We ran DFT (r2SCAN) on Sc2Sn (No. 63) and found that its volume is 23 Å³ per atom.